Simulation summary

SevenNet-0 (machine-learned potential) gives GaAlCdS4 (P2, #3) (under uniaxial strain of +2% in the [100] direction) an atomic volume of 24 Å³ per atom.
WC gives Ge5As3 (P4/mmm, #123) (ordered, space group P4/mmm, 58% unlike pairs) (remark: doubtful) a density of electronic states g(E) within roughly 0.2 eV on either side of the Fermi level of 0.502 states/eV per atom.
PBE+D3(BJ) gives a free-standing 2D crystal of InOCl a VBM depth below vacuum of 7.7 eV.
PBE gives ZnCuO2 (P4/mmm) a lowest Γ-point phonon frequency excluding acoustic modes (imaginary reported as negative) of -269.8 cm-1.
r2SCAN predicts that Nb (Im-3m) has a density of electronic states g(E) within roughly 0.2 eV on either side of the Fermi level of 1.439 states/eV per atom, a Fermi-surface average of vF of 5.872 10⁵ m/s, a Voigt–Reuss–Hill shear modulus of 22.69 GPa, a Young's modulus E in the Hill approximation of 65.24 GPa, an elastic constant C11 of 247.3 GPa and an elastic constant C12 of 138.2 GPa. Experiment gives it a shear modulus of 37.5 GPa (bcc, polycrystal, 298 K), a Young's modulus of 100 GPa (bcc, 293 K), a C11 of 246.5 GPa (bcc, single crystal, 300 K) and a C12 of 134.5 GPa (bcc).
HSE06@PBE gives AlGaInN3 (P3m1, #156) (-1.5% biaxial strain parallel to (0001)) a calculated lowest direct band-gap energy E_dir of 1.785 eV.
MACE-MPA-0 (machine-learned potential) gives ordered PbHf0.5Ti0.5O3 (P4mm, #99) (-1.5% biaxial strain parallel to (100)) an energy difference ΔE with respect to the unstrained lattice of 4.164 meV atom⁻¹ and an average in-plane stress (tensile positive) of -3.281 GPa.
MACE-MPA-0 (machine-learned potential) gives InAg2 (Cm, #8) (-2.4% biaxial strain parallel to (001)) an atomic volume of 19 Å³ per atom.